DFT results

cubic ZnTe, V_Te, q = +2, without phonon-carrier scattering
functional: PBEsol (partly with r2SCAN force constants) + T-matrix and Boltzmann transport
remark: the same calculation in r2SCAN missed its lab check on dopants that give free carriers; the defect's scattering is probably a little low; a lower structure may have been missed; this charge state may not be the stable one
defect concentration n$_{d}$ that lowers κ$_{L}$ by 10% at 300 K: 2.2e+18 cm⁻³
defect concentration n$_{d}$ that lowers κ$_{L}$ by 50% at 300 K: 3e+19 cm⁻³

monoclinic HfO2 (P21/c), interstitial Cu, charge +1, no free-carrier scattering, averaged over directions
functional: r2SCAN + T-matrix and Boltzmann transport
remark: this method missed its lab check on dopants that give free carriers; the defect's scattering is probably a little low; the host's anharmonic force constants fit less well than usual
defect concentration n$_{d}$ that lowers κ$_{L}$ by 10% at 300 K: 7e+19 cm⁻³